DFT results

We ran r²SCAN on PdBa (P6₃/mmc, No. 194) and found that its shear modulus is 15 GPa and its Young's modulus is 39 GPa.
When FeSi₁₅H₁₄ (P1, No. 1) is calculated with r²SCAN, the shear modulus is 38 GPa and the Young's modulus is 96 GPa.
We ran r²SCAN on Hf₃Sr₂N₅ (R3̄m, No. 166) and found that its shear modulus is 133 GPa and its Young's modulus is 321 GPa.
We ran r2SCAN+U on MnGeO3 (Pbca) and found that its shear modulus is 46 GPa and its Young's modulus is 119 GPa.